r2SCAN+rVV10 predicts that orthorhombic Rb2AgAs [#63] has a mass density of 4.58 g/cm^3, a decomposition energy (negative if stable) of -34 meV/atom and a crystal binding energy relative to isolated atoms of 2.44 eV atom⁻¹. r²SCAN predicts that natisite-type Li2TiSiO5 has a V/N of 10.1 Å^3/atom. r²SCAN predicts that monoclinic Ag2GeTe3 [#9] has a mass density of 5.94 g/cm^3, a decomposition energy (negative if stable) of -24 meV/atom and a crystal binding energy relative to isolated atoms of 2.83 eV atom⁻¹. the learned potential PET-MAD, at its own relaxed structure and not DFT's predicts that monoclinic CuGaF5 [#12] has an equilibrium volume predicted by a machine-learned interatomic potential of 12.19 Å^3/atom, a formation energy from a machine learning potential at its own optimized geometries of -2.363 eV atom⁻¹ and a ΔE_MLIP vs. competing phases (all phases MLIP-relaxed) of 28 meV/atom. r²SCAN predicts that rhombohedral La3SbO4(OH) [#160] has a calculated VBM–CBM gap of 0.90 eV. r2SCAN+U predicts that Ba2MnTcO6 [P-3m1] has a V/N of 14.4 Å^3/atom. r²SCAN predicts that orthorhombic YInN2 [#33] has a net magnetization of 0.00 μB per atom. r²SCAN predicts that tetragonal Sc2Co2Pb [#127] has a V/N of 17.9 Å^3/atom. r2SCAN+rVV10 gives PdPtBr4 [P42/m] a calculated VBM–CBM gap of 0.85 eV. r²SCAN gives MnGeO4 [I41md] an incompressibility of 254 GPa. r²SCAN gives Cs2InBi [R3] a V/N of 46.5 Å^3/atom. r²SCAN predicts that Ni2In-type FeNiGe has an incompressibility of 170 GPa.